LAK on r²SCAN geometries run on amorphous InGaZnO4, In atom (neighbours O at 2.06, 2.09, 2.13, 2.18 and 2.27 Å; nearest metal Ga at 2.95 Å; 5.28 Å from the defect) at an O vacancy holding one H (charge 0; as H on metal; the missing O was bonded to 2 In and 1 Zn; nearest metals In at 1.9 Å, In at 2.2 Å, Zn at 2.4 Å, Ga at 3.4 Å and Ga at 3.6 Å) (remark: not checked against measurements; a learned potential made the glass; it may ionize in a larger cell; the isotropic part lacks core polarization; this form is never the stable one in HSE06) finished: isotropic part of the ¹¹⁵In hyperfine tensor = 82.0 MHz, ¹¹⁵In A-tensor principal value (smallest by absolute value) = 80.0 MHz, principal hyperfine parameter Aii of ¹¹⁵In (second largest in magnitude) = 81.0 MHz, principal hyperfine parameter Aii of ¹¹⁵In (largest in magnitude) = 85.0 MHz